Calculated properties

Co$_2$InTi (Pmma) | DFT (r2SCAN) | volume 15 Å³/atom
Ag$_5$AlS$_4$ (Ama2) | r2SCAN+rVV10 | volume 20 Å³/atom
Ba$_2$CoO$_4$Zn (Pmma) | r2SCAN+U | volume 15 Å³/atom
InMgSi (P-1) | DFT (r2SCAN) | volume 22 Å³/atom
Sb2SeS2 (Pnma) | HSE06+D3 | volume 24 Å³/atom
AlBiGe (Cc) | r2SCAN+rVV10 | volume 29 Å³/atom
CuFeMnRuTi$_2$ (P4/nmm) | DFT (r2SCAN) | volume 14 Å³/atom
Cu3Mg2OsO6 (C2/m) | r2SCAN+U | volume 12 Å³/atom
Li$_2$N$_5$Ti$_2$V (P-1) | DFT (r2SCAN) | volume 11 Å³/atom
GaN$_5$SiTi$_2$ (P-3m1) | DFT (r2SCAN) | volume 13 Å³/atom
Fe$_2$RhTa (P4/mmm) | DFT (r2SCAN) | volume 14 Å³/atom
CoF$_3$O$_2$Sn$_2$ (P2$_1$/c) | r2SCAN+U+rVV10 | volume 14 Å³/atom